* a 4-atom W cluster on monolayer MoS2, lowest heaped or upright form: r2SCAN+rVV10 minimum W–W distance within the cluster 2.26 Å, shortest bond length to surface S 2.29 Å, overall charge state of the cluster from Bader charge analysis 1.62 e, net Hirshfeld spin moment of the cluster 0.0 μB, cluster–support adhesion energy, E$_{adh}$ (gas-phase cluster fixed in the adsorbed geometry as reference, positive for binding) 5.90 eV